Calculations on a (110) film of MgYAuCu (about 7 Å thick, with Ag for the outermost Au) with HSE06 hybrid DFT yield a calculated bandgap energy of 0.0 eV. With optB88-vdW, we obtain for the (110) facet of RhNiCuGa (F-43m, cubic) (10.2 Å thin film) (remark: doubtful: it includes the strain energy of another functional's geometry) a surface energy σ of 1.9 J m⁻². Calculations on the (100) surface of BaCoTe2O8 (C2/m) (12.7 Å film) with r2SCAN+rVV10 yield a calculated bandgap energy of 0.2 eV. With HSE06 hybrid DFT, we obtain for the (11-20) facet of KRhSe2 (R3m, rhombohedral) (9.6 Å thin film) an E_vac − E_VBM of 4.0 eV.